r2SCAN+rVV10 run on Rb2CuRhBr6 in I4 finished: computed E_g^dir = 0.99 eV
DFT-r2SCAN run on CaNiC in #123 (remark: the magnetic order is undecided) finished: net spin moment = 0.00 μ_B/atom
r2SCAN, from the optical spectrum run on CaIn2Sn in #123, wavelength: 499, thickness: 10 finished: intraband plasma energy ħω_p = 7.77 eV
r2SCAN+rVV10 run on Re2Al in #139 finished: density = 15.68 g cm⁻³, decomposition energy ΔE_d (compound minus competing phases) = -62 meV per atom, cohesive energy = 6.87 eV atom⁻¹, N(E_F) = 0.45 per eV per atom
r2SCAN+rVV10 run on ordered TlI1.5Br0.5 in #12 (remark: without LO-TO splitting) finished: top zone-centre optical mode = 148 1/cm
r2SCAN+rVV10 run on potassium tin tribromide in #148 finished: computed energy gap = 3.21 eV
r2SCAN+rVV10 run on AuPbSb in P63mc finished: volume per atom = 26.9 Å³ per atom
r2SCAN+rVV10 run on NaGeBr3 in #9 finished: volume per atom = 30.1 Å³ per atom
DFT-HSE06 run on PtAlO2 in #166 finished: heat of formation = -2.10 eV atom⁻¹
DFT-r2SCAN run on TiNb2 in #164 finished: heat of formation = 0.03 eV atom⁻¹
r2SCAN+rVV10 run on CaGaN in #129 finished: heat of formation = -0.91 eV atom⁻¹
perturbation theory (r2SCAN) run on KLiS in P4/nmm finished: ε_∞ used in AMSET = 3.4
DFT-r2SCAN run on InNbWO6 in #74 finished: density = 5.78 g cm⁻³, decomposition energy ΔE_d (compound minus competing phases) = 83 meV per atom, cohesive energy = 6.05 eV atom⁻¹
r2SCAN+rVV10 run on ordered Mg0.5Zn0.5O2H2 in #164 finished: density = 3.33 g cm⁻³, decomposition energy ΔE_d (compound minus competing phases) = 9 meV per atom, cohesive energy = 4.01 eV atom⁻¹
r2SCAN, of the electrons alone, at long wavelengths run on barium yttrium oxide in #62 finished: refractive index = 2.002, double refraction = 0.029
r2SCAN+rVV10 run on CsTeSe3 in #14 finished: density = 4.92 g cm⁻³, decomposition energy ΔE_d (compound minus competing phases) = 81 meV per atom, cohesive energy = 2.77 eV atom⁻¹